At the AMSET without the carriers' screening of phonons (r²SCAN's bands fitted to HSE06's, with spin-orbit coupling) level, half-Heusler ScNiBi (F-43m) (temperature: 300, bands: hse06, carriers: holes, doping: 19) shows a Seebeck coefficient with 10¹⁹ holes per cm³ at 300 K by AMSET of 255 μV/K, a peak power factor with holes at 300 K by AMSET of 34.5 μW/(cm K²), a peak power factor with holes at 300 K by AMSET along the best axis of 34.5 μW/(cm K²), a ratio of the best axis's peak power factor with holes at 300 K by AMSET to the worst axis's at that doping of 1.0 and a peak figure of merit with holes at 300 K for an assumed lattice of 0.63.
At the AMSET (r²SCAN's bands fitted to HSE06's, with spin-orbit coupling) level, BaCa4Se5 (R-3m) (temperature: 300, bands: hse06, carriers: holes, doping: 19) shows a Seebeck coefficient with 10¹⁹ holes per cm³ at 300 K by AMSET of 263 μV/K.